| Formula | Symmetry | Case | Functional | Remark | Result |
|---|---|---|---|---|---|
| aqueous conversion of [Mg(H2PO4)(H2O)5]⁺ (octahedral, singlet, ligand bound by 1 phosphoryl O, protonated at phosphoryl O ×2) to [Mg(H2PO4)(H2O)4]⁺ (trigonal bipyramidal, singlet, ligand bound by 1 phosphoryl O, protonated at phosphoryl O ×2) | - | balanced by liquid water; ligand, in any protonation state: phosphate | PBE0-D3(BJ)/SMD//B3LYP-D4 with no outer waters | not checked against measurements | standard Gibbs energy change at 25 °C 10.4 kJ/mol |
| α-cristobalite SiO2(101) with 4.9 Si-H per nm² | - | surface Si atom (bonded to H and 3 O; level with the surface's top heavy atom; one of 4 alike) | HSE06 ΔSCF on r2SCAN+rVV10 geometries | its lab check passed, but had no case like this | core-level Si 2p3/2 binding energy (from the vacuum level, calibrated to one measured line) 108.00 eV; core-level Si 2p3/2 binding-energy shift (relative to the substrate's own line) -0.36 eV |
| L12 TiPd3 | Pm-3m | - | r2SCAN + Boltzmann transport with electron-phonon scattering | this method missed its lab check on Hall coefficients for a constant mean free path; may not be converged | ordinary weak-field Hall coefficient at 295 K (negative if electron-like) 16.0 ×10⁻¹⁰ m³/C; phonon-limited Hall mobility at 295 K 120 cm²/(V s) |
| amorphous 3:1:1 indium-gallium-zinc oxide | - | In atom (bonded to 6 O; 3.12 Å from the defect) at interstitial H (charge -1; as a hydroxyl; nearest metals In at 2.7 Å, In at 2.8 Å, In at 2.9 Å, In at 3.0 Å and Zn at 3.1 Å) | r²SCAN | not checked against measurements; a learned potential made the glass; metals trap two of the electrons, and in HSE06 such forms are almost never as stable as charge +1; includes a lasting rearrangement of the glass; without the cell's charged background, about 0.2 eV higher per unit of positive charge; with the core hole its sign may differ | initial-state In 1s binding-energy shift (relative to its element's mean in the defect-free film) 0.27 eV; initial-state In 1s binding-energy shift (relative to the same atom without the defect) 0.03 eV |
| slab model of the antipolar orthorhombic Pbca HfO2 (001) surface (free-standing, 6 cation layers) | - | hkl in the 10.0 × 5.2 × 5.0 Å cell setting, 5 H2O/52 Å² adsorbed on each face | r2SCAN on r2SCAN+rVV10 geometries | not checked against measurements; some molecules are loosely bound and turn easily; sensitive to the arrangement of H | magnitude of the difference between its faces' vacuum levels 0.01 eV |
| the gas-phase reaction BiH2(NCO) → BiH + HNCO | - | - | r2SCAN-D4//PBE0-D3(BJ) | not checked against measurements; spin-orbit coupling is treated only roughly | reaction enthalpy at 298 K 18.7 kJ/mol |
| Cu | Fm-3m | free-standing 1.24 nm thick (111) film, 6 atomic layers, with 9 N atoms/nm² adsorbed in an ordered layer on the top face, 300 K, current along [1-21] | r²SCAN | not checked against measurements; the adsorbed layer is unstable against desorbing as molecules | ballistic conductance per width (Fermi level shifted by -0.2 eV) 13.8 G₀/nm; ballistic conductance per width (Fermi level shifted by -0.1 eV) 14.3 G₀/nm; ballistic conductance per width (Fermi level shifted by +0.1 eV) 12.7 G₀/nm; ballistic conductance per width (Fermi level shifted by +0.2 eV) 11.5 G₀/nm |
| AlH on Al/Sc-terminated Al3Sc(111) | - | - | RPBE//rev-vdW-DF2 | the same calculation in rev-vdW-DF2 missed its lab check | formation energy (against Al(s) and H2(g)) -0.02 eV |
| gaseous TiCp(NH2)3 | - | name: triamido(cyclopentadienyl)titanium | ωB97M-V without VV10//ωB97X-D3(BJ) | - | dipole moment 0.17 D |
| bare TiN(100) slab | - | tetrakis(dimethylamido)molybdenum adsorbed on a full inhibitor layer of bis(dimethylamino)dimethylsilane (bound by SiMe2(NMe2)2 → SiC4H12N* + C2H6N*; 1.1 per nm²), supercell area of 1.78 nm² | transition-state theory on r2SCAN+rVV10 | not checked against measurements; its electronic state is in doubt; with estimated vibrations | Arrhenius activation energy of molecular desorption (250 °C) 0.66 eV; log10 of the prefactor of molecular desorption in s⁻¹ (250 °C) 18.6; log10 of the rate constant of molecular desorption in s⁻¹ (150 °C) 10.8; log10 of the rate constant of molecular desorption in s⁻¹ (250 °C) 12.3 |
| Si(100)-(2×1):H with one H per dimer atom | - | etch step (*O)(*Si)(*SiH)SiF + HF(g) + H2O(g) → (*O)(*SiH)SiF2 + *SiH + H2O(g) (HF breaking the Si-Si back bond, with H2O as the proton's relay; O inserted in one of its back bonds), in-plane cell area of 1.18 nm² | HSE06-D3(BJ)//r2SCAN+rVV10 | its k-points omit Γ, so the gap may be too wide; the saddle covers only a later part of the step | computed gap of the thin slab with its surface states (at the transition state) 1.95 eV |
| gas-phase reaction AlMe3(OH2) → AlMe3 + H2O | - | - | ωB97M(2)//PBE0-D3(BJ) | this method missed its lab check | bond dissociation enthalpy at 298 K 63.9 kJ/mol |